Co2CuTi3 (P-3m1) by DFT (PBEsol) -> bulk modulus B0 174 GPa